With sX-LDA, we obtain for tetragonal AgAl3Bi2Se2 (P-4m2, tetragonal) (at 1 GPa) (remark: doubtful: the gap is so narrow that the bands may be crossed or inverted) a computed direct band gap of 0.081 eV. With GGA-PBEsol, we obtain for tetragonal Ir2SnB2 (I4/mmm, tetragonal) a volume per atom of 13 Å3/atom. With r²SCAN, we obtain for Ni2In-type Mn2Sn (P63/mmc, hexagonal) (spins alternating (11-20) planes) a computed E_gap of 0.0 eV. With WC, we obtain for AlB2-type BaGa2 a computed E_gap of 0.0 eV. Calculations on ScHfP2 (R-3m) with r²SCAN yield a volume per atom of 18 Å3/atom. Calculations on triclinic C12H10Cl2HgN2O4 (P-1, triclinic) with HSE12 yield a computed E_gap of 3.8 eV. Calculations on BaCaPH (P63mc) with DD-RSH-CAM yield a computed E_gap of 2.8 eV. With HSE, we obtain for monoclinic Tl2Ti2O7 (C2/m, monoclinic) (on the lattice of In2Ti2O7) a computed E_gap of 3.5 eV.